Calculated properties

Compound, Symmetry, Theory, Result
spinel magnesium thioindate, -, "the study of doping limits (r2SCAN+rVV10, against HSE06's band edges)", n-type dopability limit below the conduction-band minimum (CBM) 0.20 eV; p-type doping limit above the VBM 1.31 eV
AgMg₈Al₁₅O₃₂, "R3̄m, No. 166", r2SCAN meta-GGA, B0 195 GPa